isotropic Eliashberg theory in PBEsol run on CuAl2-type Ta2Ni [I4/mcm, #140] finished: superconducting critical temperature T_c from the isotropic Eliashberg equations = 2.4 K; vs experimental value: superconducting temperature = 0.9 K (C16)
DFT (PBEsol) run on orthorhombic RaBa3N [Cmcm, #63] finished: ΔH_f = -0.28 eV atom⁻¹